amorphous Si3N4 with 4.3 NH2 and 4.3 NH per nm², etch step (*N)SiF3 + HF(g) → *NH + SiF4(g) (HF breaking the last Si-N back bond; once the site has reacted with 2 HF; the site also has a dative bond to *NH2), at the Si that starts bonded to F at 1.61, F at 1.61, F at 1.63, N at 1.73 and N at 2.15 Å, whose 1.73 Å bond breaks, 1.16 nm² cell / HSE06-D3(BJ)//r2SCAN+rVV10 with a CCSD(T) cluster correction (remark: r2SCAN+rVV10 missed its lab check on barriers; a barrierless path may exist; its edge-sharing tetrahedra may be unusually reactive; one patch of a glass that a learned potential made; one site of one small amorphous model; the saddle covers only part of the step; the surface is metastable, as it has a lower form) / activation energy from the adsorbed state: 1.55 eV / E$_{TS}$ (relative to separated reactants): 0.73 eV / backward barrier from a reaction intermediate: 1.90 eV
amorphous InGaZnO_x (In/Ga/Zn molar ratio 2/3/1), O atom (neighbours Zn at 1.91 Å (which has 4 O), In at 2.09 Å (5 O), In at 2.11 Å (5 O); 2.46 Å from the defect) at an O vacancy (charge 0; the missing O was bonded to 2 In and 1 Ga; nearest metals Ga at 1.5 Å, In at 1.7 Å, In at 2.5 Å, Ga at 2.8 Å and Zn at 3.1 Å), smeared by 1 eV, energy axis anchored to the peak position measured for ZnO / LAK with a full core hole on r2SCAN geometries (remark: not checked against measurements; a learned potential made the glass) / O K-edge XAS peak cross-section (1st of 5 peaks): 1.14 Mb / σ$_{peak}$ (O K-edge, 2nd of 5 peaks): 0.63 Mb / O K-edge absorption cross section at the 3rd of 5 peaks: 0.51 Mb / O K-edge XAS intensity at the top of peak 4 of 5 (as a cross section): 0.40 Mb / O K-edge XAS intensity at the top of peak 5 of 5 (as a cross section): 0.48 Mb
acid hydrolysis of the In–N bond in the InN cluster model InF$_2$(H$_2$O)-NHIn(OH)$_2$(H$_2$O) by aqueous H$_3$O⁺, 3 additional explicit water molecules, 1 M etchant, hydrolysis / PBE0-D3(BJ)/SMD//B3LYP-D4 (remark: this method missed its lab check; the metal has fewer neighbors than in many solids, so may react far more easily than its film; the metal may hold too few waters; ωB97M-V's barriers on metals are below measured ones; forms with a further bridge, which can be much lower, were left out) / Gibbs free energy barrier at 25 °C (largest rise from the reactants or any preceding minimum): 78.6 kJ/mol / log₁₀(k$_{TST}$/s⁻¹) per bond (25 °C, [etchant] = 1 M): -1.0
thermal ALD of Pt on Pt(111) from Pt(CH2CHCH2)2, then NH3, then H2, doses: 10 Pa for 2 s then 100 Pa for 10 s then 100 Pa for 10 s, with 5 s purges / a mean-field microkinetic model on optB88-vdW//rev-vdW-DF2 (worse than guessing on published processes) (remark: this model missed its lab check; the precursor already loosens a ligand as it lands; the model has no sink for the precursor's carbon, so any that stays limits growth; near this end, growth that counts as self-limited may still rise with the dose) / ALD window start temperature (temperature scan 50 to 400 °C): 275 °C
amorphous Si$_{52}$N$_{56}$H$_{16}$ (a model of Si-rich SiN:H at 13 at.% H concentration), reaction Si-H + H2 → Si-H + H2 of one molecule with one Si-H bond, lowest among the bonds of this kind examined / PBE0-D3(BJ) on r2SCAN+rVV10 geometries (remark: the same calculation in r2SCAN+rVV10 missed its lab check on reaction energies; the glass is a bond-switching model; an exchange, so it measures only a rearrangement of the glass) / E$_{products}$ − E$_{reactants}$ (free molecule and empty glass as reactants, byproduct removed to the gas phase): 0.00 eV
gaseous B(OEt)3, name: triethoxyborane (TEB) / CCSD(T)//ωB97X-D3(BJ) (remark: not checked against measurements) / vertical ionization energy: 10.35 eV / first adiabatic ionization energy: 9.88 eV
reaction Al(CH3CH(CH2)CH3)2(iPr-amd)* → Al(CH3CH(CH2)CH3)(iPr-amd)* + CH3CH(CH2)CH3* on Al-terminated NiAl(100), iPr-amd: N,N'-diisopropylacetamidinate / harmonic transition-state theory on r2SCAN+rVV10//rev-vdW-DF2 (remark: the same calculation in rev-vdW-DF2 missed its lab check on barriers) / log₁₀ of the forward rate constant k$_f$ (s⁻¹) at 200 °C: 6.5 / log₁₀ of the forward rate constant k$_f$ (s⁻¹) at 300 °C: 7.7 / log₁₀ of the forward rate constant k$_f$ (s⁻¹) at 400 °C: 8.4 / log10 of the site-normalized backward rate constant in s⁻¹ at unit coverages, 300 °C: -5.6 / log10 of the probability of reaction per surface impingement from the gas at 300 °C: 0.0
N$_3$Ta$_4$ in I4/mmm, point defect Os$_{\mathrm{i}}$, vacancy-ordered rock-salt structure / r²SCAN (remark: not checked against measurements; the ideal crystal is unstable in this method) / solution energy of Os relative to bulk Os: 7.11 eV
wurtzite aluminium nitride, (Ge$_{\mathrm{Al}}$ + Zn$_{\mathrm{Al}}$) complex, lowest-energy configuration for each charge state / r²SCAN (remark: the pair may not be bound; not checked against measurements) / relaxation volume for q = -2, E$_F$ at the VBM: 13.5 Å³ / relaxation volume at charge -2, Fermi level at the bottom of the conduction band: 0.0 Å³ / change in formation energy per unit tensile biaxial strain in the (001) plane for charge state -2 with the Fermi level at the valence band maximum: -339 meV/% / dE_f/dε for uniaxial stress ∥ [100] (ε > 0 in tension, q = -2, E$_F$ = E$_{VBM}$, min. over orientations): -126 meV/% / strain coefficient of the formation energy (tension positive) for uniaxial loading along [100] with free lateral relaxation, most positive over orientations, charge -2, Fermi level at E$_V$: -115 meV/%
polar orthorhombic (Pca21) HfO2 with Sc on 12.5% of the cation sites and Mo on 6.25% of the cation sites, stress-free, one quasi-random Hf26Sc4Mo2O64 cell, single domain, axis 1 the long one and 3 along the polarization as counted from fluorite / r²SCAN (remark: not checked against measurements) / e$_{33}$: -1.60 C m⁻² / e$_{31}$: -2.67 C m⁻² / e$_{32}$: -1.77 C m⁻² / e$_{15}$: -0.49 C m⁻² / e$_{24}$: 0.55 C m⁻²
OsSi in Pm-3m, free-standing 0.97 nm diameter [110] nanowire, 24 atoms per repeat, as Os12Si12 / RPBE on rescaled r2SCAN geometries (remark: this method missed its lab check on elements' work functions) / work function: 4.44 eV
quartz (silicon dioxide) in P3$_2$21, (As$_{\mathrm{Si}}$ + C$_{\mathrm{O}}$) complex, net magnetization 0 μB (q = +1), 1 μB (q = 0) / HSE06 (remark: it has rearranged away from the named sites; the same atoms are lower as another defect; such energies were too low in their lab check) / vertical luminescence energy for conduction-band electron capture, initial defect charge +1: 3.37 eV / vertical absorption energy for exciting an electron from the defect at charge 0 to the conduction band: 6.22 eV / E$_{em}$^vert (h⁺ capture, initial q = 0): 1.60 eV / vertical excitation energy from the VBM to the defect level, initial charge state +1: 4.46 eV
WCl5 adsorbed on fluorinated bixbyite Y2O3(111), with 3.1 bridging F per nm², coverage 0.52 per nm², intact / RPBE-D3//r2SCAN+rVV10 (remark: not checked against measurements) / E$_{ads}$ (negative for stable adsorption): -2.73 eV
platinum monosilicide in Pnma, free-standing [100] NW (diameter 1.17 nm), 40 atoms per unit cell, composition Pt$_{20}$Si$_{20}$, T = 300 K, transport along the wire axis / PBEsol on rescaled r2SCAN geometries (remark: not checked against measurements; partly reconstructed from the ideal cut) / G$_{ball}$ (ΔE$_F$ = -0.2 eV): 4.82 G₀ / G$_{ball}$ (ΔE$_F$ = -0.1 eV): 3.82 G₀ / G$_{ball}$ (ΔE$_F$ = +0.1 eV): 5.09 G₀ / G$_{ball}$ (ΔE$_F$ = +0.2 eV): 4.13 G₀
amorphous InGaZnO_x (In/Ga/Zn molar ratio 2/1/2), In atom (bonded to 6 O; 2.95 Å from the defect) at interstitial H (charge -1; as a hydroxyl; nearest metals Zn at 2.4 Å, Zn at 2.5 Å, In at 2.7 Å, In at 2.9 Å and In at 3.0 Å) / r²SCAN (remark: such values missed their lab check, which had only other elements; a learned potential made the glass; it may ionize in a larger cell; metals trap two of the electrons, and in HSE06 such forms are almost never as stable as charge +1; includes a lasting rearrangement of the glass) / quadrupole coupling constant C_Q of ¹¹⁵In: 225 MHz / quadrupolar asymmetry: 0.75
amorphous Ga-Zn mixed oxide with a molar Ga-to-Zn ratio of 1:2, Zn atom (with a share of the trapped electrons; neighbours O at 1.93, 1.98 and 1.99 Å; nearest metal Ga at 2.47 Å; 1.51 Å from the defect) at an O vacancy (charge 0; the missing O was bonded to 1 Ga and 2 Zn; nearest metals Ga at 1.5 Å, Zn at 1.5 Å, Zn at 2.1 Å, Ga at 3.2 Å and Zn at 3.4 Å) / LAK ΔSCF on r2SCAN geometries (remark: not checked against measurements; a learned potential made the glass) / core-electron binding energy shift ΔCEBE of Zn 2p from the Zn mean in the defect-free film: -0.01 eV